When Lu2O3 (Ia-3) is measured, the density is 9.42 g/cm³ (cubic, 293 K). According to DFT-r2SCAN, Lu$_2$O$_3$ (lutetium oxide) in Ia-3 has a density ρ of 9.51 g/cm³, an energy above the lowest-energy combination of other phases of -601 meV per atom and an E$_{coh}$ of 7.30 eV/atom.

According to DFT-r2SCAN, LiRu$_7$N in Imm2 has a net magnetic moment μ of 0.00 Bohr magnetons per atom.